Calculated properties

Compound & Case & Method & Remark & Average polar distortion amplitude per anion, measured from the fluorite positions [angstrom] \\
\hline
polar orthorhombic (Pca21) ZrO2 with Al on 12.5% of the cation sites and compensating vacancies on 3.12% of the O sites, with the dopants filling adjacent cation planes in turn, normal to the polar phase's a axis & stress-free, Zr28Al4O62 cell & r2SCAN+rVV10 & the polar phase is strongly distorted & 0.183 \\